| formula | symmetry | system | functional | remark | lattice thermal conductivity suppression (1 − κ_L/κ_L,0) at 300 K [%] | 300 K thermal resistivity rise due to defects [m K/kW] |
|---|---|---|---|---|---|---|
| 4H-SiC | P63mc | Ni on Si's site, 4H polytype, hexagonal (h) Si site, charge -1, 3 unpaired electrons, no free-carrier scattering, 1e20 defects/cm³, averaged over directions | r2SCAN + T-matrix and Boltzmann transport | this method missed its lab check on dopants that give free carriers; the defect's scattering is probably a little low; leaves out scattering by the defect's spin or reorientation | 49 | 2.2 |